DFT results

Task: estimate the DFT-r2SCAN result for Mg3GaN3 [R3m].
Answer: static dielectric constant 10.9

Task: estimate the r2SCAN+rVV10 result for niobium oxytrichloride (NbOCl3) [P-42_1m].
Answer: static dielectric constant 7.0

Q: What does r2SCAN+rVV10 give for NbO2(ClO2) [Cc]?
A: The static dielectric constant is 59.6.

Q: What does DFT-HSE06 give for Li2ZrTeO6 [R3]?
A: The static dielectric constant is 20.4.

Q: What does r2SCAN+rVV10 give for Tl2La2SnTe5 [Cm]?
A: The static dielectric constant is 26.6.

Task: estimate the r2SCAN+rVV10 result for yttrium sesquichloride (Y2Cl3) [C2/m].
Answer: static dielectric constant 9.8

Q: What does DFT-r2SCAN give for NbO(AsO4) [P4/n]?
A: The static dielectric constant is 13.4.

Q: What does r2SCAN+D4 give for lanthanum sulfide bromide (LaSBr) [P2_1/c]?
A: The static dielectric constant is 11.8.